Computed values

Crystal  Symmetry  System  Theory  Result
ordered Ta1.5Nb1.5Mo  R-3m  -  HSE  electronic DOS in a window of about ±0.4 eV centered on the Fermi energy 0.940 states/eV per atom; maximum zone-centre phonon frequency ω_max of the modelled cell 227.0 cm⁻¹; ΔH_mix relative to Ta3Mo5 (Im-3m) and Ta3Nb5 (Im-3m) 33.30 meV per atom
Cd3PbSe2Te2  Cm  Bi_Te defect (next to 4 Cd), 1 in every 8 substituted  PET-OMat-S (machine-learned potential)  substitutional energy 1.51 eV